Calculated properties

DD-PBE0 on HSE06 geometries run on HfZrO4 (space group Pc), Ga on Hf's site next to N on O's site, polar orthorhombic phase, Hf and Zr in alternate (001) planes, charge +1, spin 1/2, on the O site with 2 Hf and 1 Zr at a mean 2.11 Å, about C1 symmetry, nucleus: Zr with 7 O at 2.04 to 2.31 Å, 3.08 Å from the atom with the most spin (remark: the isotropic part is numerically unsure by about 3 MHz; the isotropic part lacks core polarization) finished: isotropic component of the ⁹¹Zr hyperfine tensor = -19.6 MHz